Calculations on InAlP2 (P-4m2) with Be on 3.12% of the In sites (3.4×10²⁰ cm⁻³) (ordered alloy, periodic array of neutral dopants, at the undoped r2SCAN lattice, no spin-orbit coupling) with LAK on r2SCAN geometries (remark: the same calculation in HSE06 missed its lab check) yield a Drude optical mass parallel to c for the rigid valence bands of the undoped host with the same number of holes of 0.749 mₑ and an optical effective mass in the plane normal to c of the pure host with the Fermi level rigidly shifted to give the same hole density of 0.591 mₑ. With r²SCAN, we obtain for P-4m2 GaAlAs2 doped with 1.4×10²¹ cm⁻³ Zn (12.5% of the Ga sites) (ordered alloy, neutral dopants in a periodic supercell, undoped r2SCAN lattice parameters, without SOC) (remark: the same calculation in HSE06 missed its lab check) a Drude optical mass parallel to c for the rigid valence bands of the undoped host with the same number of holes of 0.510 mₑ and an optical effective mass in the plane normal to c of the pure host with the Fermi level rigidly shifted to give the same hole density of 0.510 mₑ. With LAK on r2SCAN geometries, we obtain for wurtzite-phase CdSe (P6_3mc) with an I concentration of 4.9×10²⁰ cm⁻³ (2.78% of the Se sites) (periodic dopant array, charge state q = 0, cell fixed to the undoped r2SCAN+rVV10 lattice, no SOC) (remark: the same calculation in HSE06 missed its lab check) a Drude effective mass in the c direction of the dopant-free host with the same number of electrons in rigid bands of 0.317 mₑ and an optical effective mass perpendicular to the c axis (undoped host, rigid bands, same electron concentration) of 0.349 mₑ. With r2SCAN on r2SCAN+rVV10 geometries, we obtain for arsenic-doped γ-InSe, R3m, with As substituting for 3.12% of the Se atoms (5.3×10²⁰ /cm³) (bulk layered, fixed cell of the undoped crystal (r2SCAN+rVV10), periodic neutral dopants, lower-half site (along z) with 3 In nearest neighbors, 3m site, SOC excluded) (remark: the same calculation in HSE06 missed its lab check; another form is close in energy, and other methods may prefer it) a Drude optical mass parallel to c for the rigid valence bands of the undoped host with the same number of holes of 0.249 mₑ and an optical effective mass in the plane normal to c of the pure host with the Fermi level rigidly shifted to give the same hole density of 1.37 mₑ. Calculations on wurtzite-phase CdSe (P6_3mc) with an Al concentration of 2.4×10²⁰ cm⁻³ (1.39% of the Cd sites) (periodic dopant array, charge state q = 0, cell fixed to the undoped r2SCAN+rVV10 lattice, no SOC) with LAK on r2SCAN geometries (remark: the same calculation in HSE06 missed its lab check) yield a Drude effective mass in the c direction of the dopant-free host with the same number of electrons in rigid bands of 0.252 mₑ and an optical effective mass perpendicular to the c axis (undoped host, rigid bands, same electron concentration) of 0.278 mₑ. Calculations on HfS2 in space group P-3m1 doped to 1.7×10²¹ cm⁻³ with Cl on the S sublattice (5.56% of sites) (bulk layered structure, periodically repeated neutral impurities, r2SCAN+rVV10 lattice of the pure host, spin-orbit coupling not included) with r2SCAN on r2SCAN+rVV10 geometries (remark: the same calculation in HSE06 missed its lab check) yield a Drude effective mass in the c direction of the dopant-free host with the same number of electrons in rigid bands of 7.52 mₑ and an optical effective mass perpendicular to the c axis (undoped host, rigid bands, same electron concentration) of 0.497 mₑ. With r²SCAN, we obtain for cerium-doped α-Ga2O3 (R-3c), 6.25% Ga-site substitution, 2.6×10²¹ cm⁻³ (neutral dopants on a regular lattice, r2SCAN cell of the dopant-free crystal, SOC off) (remark: the same calculation in HSE06 missed its lab check; dopant states pin the Fermi level, so the carrier count is an estimate) a Drude effective mass in the c direction of the dopant-free host with the same number of electrons in rigid bands of 0.323 mₑ and an optical effective mass perpendicular to the c axis (undoped host, rigid bands, same electron concentration) of 0.312 mₑ. With LAK on r2SCAN+rVV10 geometries, we obtain for 2H-phase MoTe2 (P63/mmc) with 4.17% Ta-for-Mo substitution (dopant concentration 5.4×10²⁰ cm⁻³) (bulk layered structure, periodically repeated neutral impurities, r2SCAN+rVV10 lattice of the pure host, spin-orbit coupling not included) (remark: the same calculation in HSE06 missed its lab check) a Drude optical mass parallel to c for the rigid valence bands of the undoped host with the same number of holes of 1.98 mₑ and an optical effective mass in the plane normal to c of the pure host with the Fermi level rigidly shifted to give the same hole density of 0.984 mₑ. With HSE06 on r2SCAN geometries, we obtain for Si3Ge (P-4m2) with B on 1.04% of the Si sites (3.8×10²⁰ cm⁻³) (ordered alloy, periodic array of neutral dopants, site beside 4 Si, at the undoped r2SCAN lattice, site symmetry -42m, no spin-orbit coupling) (remark: this method missed its lab check; another form is close in energy, and other methods may prefer it) a Drude optical mass parallel to c for the rigid valence bands of the undoped host with the same number of holes of 0.329 mₑ and an optical effective mass in the plane normal to c of the pure host with the Fermi level rigidly shifted to give the same hole density of 0.333 mₑ. Calculations on GaN (P63mc) with Ti on 6.25% of the Ga sites (2.7×10²¹ cm⁻³) (periodic array of neutral dopants, at the undoped r2SCAN lattice, site symmetry m, no spin-orbit coupling) with TASK on r2SCAN geometries (remark: the same calculation in HSE06 missed its lab check; another form is close in energy, and other methods may prefer it; dopant states pin the Fermi level, so the carrier count is an estimate) yield a Drude effective mass in the c direction of the dopant-free host with the same number of electrons in rigid bands of 0.254 mₑ and an optical effective mass perpendicular to the c axis (undoped host, rigid bands, same electron concentration) of 0.287 mₑ. With TASK on r2SCAN geometries, we obtain for GaAlAs2 (space group P-4m2) in which Zn replaces 6.25% of the Ga atoms (6.8×10²⁰ cm⁻³) (ordered alloy, neutral dopants in a periodic supercell, undoped r2SCAN lattice parameters, without SOC) (remark: the same calculation in HSE06 missed its lab check) a Drude optical mass parallel to c for the rigid valence bands of the undoped host with the same number of holes of 0.475 mₑ and an optical effective mass in the plane normal to c of the pure host with the Fermi level rigidly shifted to give the same hole density of 0.480 mₑ.